Computed values

TASK run on tetragonal HfZr2NbO8 (space group I4/mmm, #139) (remark: doubtful: a missing or small moment may come from starting with too little spin, or none) finished: reflectance at 589 nm = 13.32 %, index of refraction n for 589 nm light = 2.149, extinction coefficient at 589 nm = 0.023, index of refraction n for 193 nm light = 2.898, extinction coefficient at 193 nm = 0.603
SevenNet-l3i5 (machine-learned potential) run on Au7Cu2 (space group P-31m) finished: elastic stiffness coefficient c44 = 16.01 GPa, Hill-averaged Poisson ratio = 0.441, vL (polycrystal) = 3.058 km/s, transverse elastic wave velocity in the polycrystal = 0.996 km/s, Debye characteristic temperature from elastic data = 131.4 K